DFT results

1. Fe4Al3Si [P4/mmm, tetragonal]: r2SCAN mean atomic volume 11.9 Å³/atom
2. Li2FeW2O8 [P-1, triclinic]: HSE06 calculated E_g^dir 2.49 eV, bandgap calculated with spin–orbit coupling (SOC) 2.43 eV
3. Al2RuO6 [P4_2/mnm, tetragonal]: r2SCAN bulk elastic modulus 234 GPa
4. NaTl-type LiGa, (210) surface: r2SCAN work function 3.68 eV
5. Ag2CdSnTe4 [I-42m, tetragonal]: the study of doping limits (r2SCAN, against HSE06's band edges) n-type Fermi-level pinning position below the conduction band edge 0.05 eV, p-type Fermi level limit above E_v 0.02 eV
6. FeTa3S6 [P6_322, hexagonal]: r2SCAN+U ρ_calc 7.23 g/cm3, Fermi-level density of states 0.27 per eV per atom
7. Pr3HoO6 [Ia-3, cubic], substitutional calcium impurity at the praseodymium site (Ca_Pr): r2SCAN, against HSE06's band edges (remark: 4f levels left out) acceptor level above the VBM 1.02 eV, depth of the defect's deepest level from the nearer band edge 1.02 eV
8. TlLuTe2 [R-3m]: r2SCAN+rVV10 enthalpy of formation -1.15 eV atom⁻¹